First-principles data

* gaseous WOCl4, name: tetrachlorooxotungsten: G0W0@ωB97X-D3(BJ)//ωB97X-D3(BJ) (remark: not checked against measurements) binding energy of occupied level 7 (counted from the highest, with levels of like energy grouped) 15.0 eV, binding energy of occupied level 8 (counted from the highest, with levels of like energy grouped) 15.1 eV, binding energy of occupied level 9 (counted from the highest, with levels of like energy grouped) 15.5 eV, binding energy of occupied level 10 (counted from the highest, with levels of like energy grouped) 15.6 eV, binding energy of occupied level 11 (counted from the highest, with levels of like energy grouped) 25.3 eV, binding energy of occupied level 12 (counted from the highest, with levels of like energy grouped) 26.0 eV
* gaseous ReO2Cl3, name: trichlorodioxorhenium: G0W0@ωB97X-D3(BJ)//ωB97X-D3(BJ) (remark: not checked against measurements) binding energy of occupied level 7 (counted from the highest, with levels of like energy grouped) 13.6 eV, binding energy of occupied level 8 (counted from the highest, with levels of like energy grouped) 13.6 eV, binding energy of occupied level 9 (counted from the highest, with levels of like energy grouped) 13.9 eV, binding energy of occupied level 10 (counted from the highest, with levels of like energy grouped) 15.3 eV, binding energy of occupied level 11 (counted from the highest, with levels of like energy grouped) 15.9 eV, binding energy of occupied level 12 (counted from the highest, with levels of like energy grouped) 16.4 eV